[r2SCAN+rVV10] SbAs (P2/m): rigidity modulus = 20 GPa, Young's modulus = 51 GPa
[DFT (r2SCAN)] MgVBe2 (P3m1): density ρ = 2.95 g cm⁻³, energy relative to the most stable decomposition products = 394 meV atom⁻¹, cohesive energy = 3.29 eV atom⁻¹, DOS at the Fermi level = 0.53 per eV per atom
[DFT (r2SCAN)] Gd2TaO5 (P21/c): maximum local magnetic moment = 6.82 μ_B, magnetic polarization J = 0.00 T
[DFT (r2SCAN)] CaAg4O3 (P-1): atomic volume = 15.8 A^3/atom
[DFT (r2SCAN)] La2TiO5 (Cmc21): bulk modulus B0 = 88 GPa
[r2SCAN+U+rVV10] FeBrCl2 (C2/c): rigidity modulus = 7 GPa, Young's modulus = 17 GPa
[DFT (r2SCAN)] PtAu2ZrO5 (P4mm): enthalpy of formation = -1.12 eV atom⁻¹
[DFT (r2SCAN)] Tl2SnGeTe4 (I-42m), (110) surface: ionisation energy = 3.92 eV
[r2SCAN+rVV10] FeCrTe5 (P21/c): calculated band-gap energy = 0.14 eV
[DFT (r2SCAN)] CoNi3Al4 (Im-3m): enthalpy of formation = -0.65 eV atom⁻¹
[r2SCAN+rVV10] K7Mg3Os2Nb2O12F9 (P4/nmm): atomic volume = 12.3 A^3/atom
[PBEsol+DMFT at 600 K with a fixed double counting] Sc4Ni2Tl5 (P2/m): magnetic-ion contribution to the states at the poorer edge of the DMFT gap (0 if there is no gap or a wide band sets it) = 0.00 %
[PBEsol+DMFT at 600 K with a fixed double counting] WMoFe2 (R3m), double counting: fixed, bands: pbesol, kelvin: 600: magnetic-ion contribution to the states at the poorer edge of the DMFT gap (0 if there is no gap or a wide band sets it) = 0.00 %
[DFT (r2SCAN)] Ba2SrAlN3 (P21/m), spin-unpolarized: enthalpy of formation = -0.84 eV atom⁻¹
[r2SCAN+rVV10] Zn3NiTe5 (P3), spin-unpolarized: density ρ = 6.19 g cm⁻³, cohesive energy = 2.88 eV atom⁻¹, DOS at the Fermi level = 0.187 per eV per atom
[r2SCAN+rVV10] SiO(SO3) (Pmc21): magnetization M = 0.00 μB per atom